{"formula": "Pbcn GeO2 (100) slab model (α-PbO2 prototype, 6 cation layers, no substrate)", "case": "Miller indices referred to a 4.3 × 5.3 × 4.8 Å cell, clean surface", "xc": "one-shot HSE06 on r2SCAN+rVV10 orbitals and geometries", "remark": "this method missed its lab check; the k-mesh can miss a band edge", "E_vac − E_VBM(bulk) averaged over both surfaces [eV]": 10.11}
{"formula": "amorphous InGaZnO4 of low density (5.24 g/cm³)", "case": "O atom (bonded to 1 In and 2 Ga; 3.25 Å from the defect) at an O vacancy holding one H (charge -1; as H on metal; the missing O was bonded to 2 In and 1 Ga; nearest metals In at 1.6 Å, In at 2.0 Å, In at 2.9 Å, In at 3.5 Å and Ga at 3.5 Å)", "xc": "r2SCAN", "remark": "such values missed their lab check; a learned potential made the glass; metals trap two of the electrons, and in HSE06 such forms are almost never as stable as charge +1", "¹⁷O quadrupolar coupling constant C_Q [MHz]": 5.31, "asymmetry parameter of the nuclear quadrupole interaction": 0.19}
{"formula": "a-GaZnO (Ga:Zn = 1:1)", "case": "Ga atom (neighbours O at 1.83, 1.85, 1.86 and 1.92 Å; nearest metal Zn at 2.93 Å; 6.03 Å from the defect) at an O vacancy holding one H (charge 0; as H on metal; the missing O was bonded to 3 Ga; nearest metals Ga at 1.8 Å, Ga at 1.9 Å, Ga at 2.3 Å, Zn at 3.1 Å and Zn at 3.2 Å)", "xc": "LAK on r2SCAN geometries", "remark": "a learned potential made the glass; this form is never the stable one in HSE06", "s-projected atomic spin population (PAW sphere) [electrons]": -0.001, "spin-up minus spin-down p occupancy of the atom's PAW sphere [electrons]": -0.002, "nd↑ − nd↓ in the atom's PAW sphere [electrons]": 0.000}
{"formula": "substitutional C at the Si site near the interface between SiO2 and the polar faces of 4H-SiC", "case": "0.8 Å into the 4H-SiC from interface 1, the Si face, (0001), of 4H-SiC against SiO2, at a site bonded to 3 C + 1 O, Fermi level at the VBM of 4H-SiC, against graphite and Si", "xc": "r2SCAN", "remark": "one site in one model; includes a wider rearrangement of the stack; not checked against measurements", "ΔHf (q = +2) [eV]": 4.56}
{"formula": "a-InGaO (In:Ga = 1:1)", "case": "In atom (bonded to 6 O at 2.08 to 2.23 Å), quenched structure 1, no defects", "xc": "r2SCAN", "remark": "such values missed their lab check, which had only other elements; a learned potential made the glass", "¹¹⁵In C_Q [MHz]": -109, "asymmetry parameter of the nuclear quadrupole interaction": 0.12}
{"formula": "polar orthorhombic (Pca21) HfO2 with Ti on 25% of the cation sites", "case": "stress-free, one quasi-random Hf24Ti8O64 cell, single domain, axis 1 the long one and 3 along the polarization as counted from fluorite", "xc": "PBEsol", "remark": "not checked against measurements", "e33 [C m⁻²]": -1.86, "e31 [C m⁻²]": -3.78, "e32 [C m⁻²]": -2.43, "e15 [C m⁻²]": -0.82, "e24 [C m⁻²]": 0.86}
{"formula": "a-GaZnO (Ga:Zn = 1:2)", "case": "O atom (bonded to 3 Ga at 1.87 to 1.96 Å), quenched structure 1, no defects", "xc": "LAK on r2SCAN geometries", "remark": "such values missed their lab check; a learned potential made the glass", "¹⁷O quadrupolar coupling constant C_Q [MHz]": 5.67}
{"formula": "H3PO4-mediated Si–O bond scission in aqueous Si(OH)3-OSn(OH)3 (a molecular model of tin silicate)", "case": "3 additional explicit water molecules, 1 M etchant, associative mechanism", "xc": "r2SCAN-D4/SMD//B3LYP-D4", "remark": "this method missed its lab check; the metal has fewer neighbors than in many solids, so may react far more easily than its film; the metal may hold too few waters; forms with a further bridge, which can be much lower, were left out", "ΔG‡(25 °C, largest rise from reactants or any earlier minimum) [kJ mol⁻¹]": 54.4, "per-bond log10 TST rate (rate in s⁻¹) for 1 M etchant at T = 25 °C": 3.3}
{"formula": "a free-standing (-101) film of 8 cation layers cut from monoclinic (P21/c) Hf0.5Zr0.5O2", "case": "Hf and Zr in alternate planes, with 2 H2O taken up on each face per 35 Å² cell", "xc": "one-shot HSE06 on r2SCAN+rVV10 orbitals and geometries", "remark": "the same calculation in r2SCAN+rVV10 missed its lab check", "surface energy (mean of both faces, relative to the crystal and free H2O at 0 K) [J m⁻²]": 0.13, "average adsorption energy E_ads per H2O molecule, referenced to the clean slab (negative if favourable) [eV]": -1.409}
{"formula": "cubic Y2O3", "case": "Si at the Y position, charge -1, on the Y site with 6 O at 2.25 to 2.33 Å, atom: Y with 6 O at 2.25 to 2.47 Å and 1 Si at 2.90 Å, 2.9 Å from the defect", "xc": "HSE06 ΔSCF on r2SCAN geometries", "remark": "such values missed their lab check, which had only other elements", "Y 3d core-level shift relative to the same site in the perfect crystal [eV]": -0.54, "Y 3d core-level binding energy shift relative to the average over Y sites in the perfect crystal [eV]": -0.46}
{"formula": "an N dangling bond (backed by two Ga and one Al) near the interface of Si3N4 on the polar faces of Al0.25Ga0.75N", "case": "0.8 Å into the Al0.25Ga0.75N from interface 2, the N face, (000-1), of Al0.25Ga0.75N against Si3N4, total charge 0, reaction: N• + H2 → N-H + H", "xc": "r2SCAN", "remark": "one path at one site in one model; the released atom ends up bonded, not free; more than one step, with one saddle converged; not checked against measurements", "forward energy barrier [eV]": 0.34, "back-reaction barrier, Eb,rev [eV]": 0.89}
{"formula": "aqueous [SeO2(OH)2]", "case": "tetrahedral, singlet", "xc": "B3LYP-D4/C-PCM with 12 explicit outer waters", "remark": "a structure keeps a stray imaginary mode; a species often fell apart among outer waters", "average selenium–oxo bond length [Å]": 1.625, "d_avg(Se–OH) [Å]": 1.711, "number of hydrogen bonds donated to outer-sphere water molecules": 2, "total number of HBs accepted from the outer solvating waters": 3}
{"formula": "α-PbO2-type TiO2 with 2 In for Ti and 2 F for O in 8 formula units", "case": "lowest arrangement found, stress-free", "xc": "PBEsol", "remark": "the same calculation in r2SCAN+rVV10 missed its lab check; these methods wrongly put other TiO2 phases below rutile; the α-PbO2-type cell's phonons weren't tested", "energy with the rutile phase taken as zero [meV per formula unit]": -29.0}
{"formula": "transfer of CH3 from adsorbed W(CH3) to the W(110) surface, leaving a W adatom", "xc": "rev-vdW-DF2", "remark": "this method missed its lab check", "Ea from the adsorbed reactant [eV]": 0.30}
{"formula": "bare Cu2O(111)", "case": "ligand transfer O* + Hacac → O-H* + acac*, which hands acac to a top Cu atom (originally bonded to 1 O), 1.24 nm² cell", "xc": "r2SCAN+rVV10", "remark": "not checked against measurements", "Ea from the adsorbed state [eV]": 0.06, "energy of the transition state relative to the isolated reactants [eV]": -1.41, "transition-state energy relative to the final state, ETS − EFS [eV]": 0.00}
{"formula": "clean Ru(0001)", "case": "surface Ru atom (bonded to 9 Ru, and to O of the adsorbate; 0.1 Å above the adsorbate-free surface's top heavy atom; one of 3 alike) beside the adsorbed product of the step RuO4 → RuO3* + O*, adsorbed at a surface density of 0.99 × 10¹⁴ per cm²", "xc": "RPBE ΔSCF on r2SCAN+rVV10 geometries", "remark": "its lab check passed, but had no case like this; the product may have lower forms", "ruthenium 3d5/2 electron binding energy below the Fermi level after calibration against a single experimental peak [eV]": 280.03, "ruthenium 3d5/2 core-electron binding energy shift (ΔCEBE) from the same level in the substrate [eV]": 0.03}
{"formula": "CHCNH2* → CCNH2* + H* on Co(0001)", "xc": "optB88-vdW//rev-vdW-DF2", "remark": "not checked against measurements", "surface reaction energy ΔE, each adsorbate in its own cell [eV]": 0.26}
{"formula": "vacant Si site on the Hf/Si-terminated (101) facet of Hf2Si (structure type CuAl2)", "case": "non-reconstructed surface, lowest-γ termination", "xc": "PBEsol + transition-state theory with r2SCAN vibrations", "remark": "the same calculation in r2SCAN missed its lab check on pure metals' adatoms; this ideal face wouldn't be stable in equilibrium", "decimal logarithm of the defect diffusivity in cm²/s for surface migration across [-1-11] at 300 °C": -27.6, "log₁₀ δD (surface mass transport, cm³/s, 100 °C, across [-1-11], stoichiometric)": -67.8, "log₁₀ δD (surface mass transport, cm³/s, 300 °C, across [-1-11], stoichiometric)": -47.1, "log₁₀ δD (surface mass transport, cm³/s, 400 °C, across [-1-11], stoichiometric)": -41.4}
{"formula": "isolated system of one neutral lithium atom and one neutral ruthenium atom", "case": "lowest electronic state found, classical scattering, repulsive part of the potential, vs. center-of-mass energy", "xc": "scalar-relativistic ωB97M-V", "remark": "not checked against measurements", "momentum-transfer cross section at 100 eV [Å²]": 1.89, "momentum-transfer cross section at 300 eV [Å²]": 1.01, "momentum-transfer cross section at 1000 eV [Å²]": 0.444, "momentum-transfer cross section at 3000 eV [Å²]": 0.173}
{"formula": "amorphous In-Zn oxide (In:Zn = 1:5)", "case": "Zn atom (neighbours O at 1.91, 1.96 and 2.00 Å; H at 1.70 Å; nearest metal Zn at 2.84 Å; 1.7 Å from the defect) at an O vacancy holding two H (charge +2; as one H on metal and a hydroxyl; the missing O was bonded to 1 In and 3 Zn; nearest metals Zn at 1.9 Å, Zn at 2.2 Å, In at 2.3 Å, Zn at 2.8 Å and Zn at 3.1 Å)", "xc": "r2SCAN", "remark": "not checked against measurements; a learned potential made the glass; without the cell's charged background, about 0.2 eV higher per unit of positive charge; with the core hole its sign may differ", "initial-state Zn 1s core-level shift (CLS) from the mean Zn binding energy in the defect-free film [eV]": 0.73, "Zn 1s BE shift (initial state only, same atom, defective minus pristine) [eV]": 0.69}
{"formula": "monoclinic HfO2", "case": "interstitial In diffusion, path: the lowest for long-range travel within one plane, charge +3", "xc": "PBEsol", "remark": "a rival form or path lies close; not checked against measurements", "ΔP_min, lowest principal value of the transition-state elastic dipole tensor less the orientational average of the ground-state one (P > 0 for expansion) [eV]": 3.5, "intermediate principal value of the saddle-point elastic dipole tensor relative to the orientation-averaged ground state (positive = expansive) [eV]": 10.8, "largest eigenvalue of ΔPij = Pij(saddle) − ⟨Pij(ground state)⟩ averaged over orientations (positive for lattice expansion) [eV]": 18.0}
{"formula": "Pb2ZrTiO6", "sg": "R3m, #160", "case": "interstitial Cl atom", "xc": "DD-RSH-CAM", "remark": "the guest may have taken a host atom's site; this charge state isn't settled", "dNN(Cl–Ti) at q = +1 [Å]": 2.38}
{"formula": "CH3-terminated amorphous SiO2 (4.1 Si-CH3 nm⁻²)", "case": "N atom (bonded to 3 C; one of 2 alike) of intact adsorbed 1,3-dimethylimidazol-2-ylidene, adsorbed at a surface density of 0.69 × 10¹⁴ per cm²", "xc": "HSE06 ΔSCF on r2SCAN+rVV10 geometries", "remark": "its lab check passed, but had no case like this; one small patch, and a learned potential made the glass", "N 1s core-level binding energy (CLBE, from the surface's pre-adsorption vacuum level, aligned to one measured peak) [eV]": 406.59}
{"formula": "the reaction MoOCl4* → MoOCl3* + Cl* on Si-terminated tetragonal MoSi2(112) precovered with 12.1 O per nm²", "case": "1.24 nm² cell", "xc": "RPBE//rev-vdW-DF2", "remark": "the layer has a lower arrangement that the search missed; the surface itself rearranges; may include a further rebuilding of the surface; it binds differently on the clean surface; the top lies below the separated reactants or products", "coverage-induced shift of the transition-state energy from its clean-surface value, both relative to the gas phase [eV]": 0.90}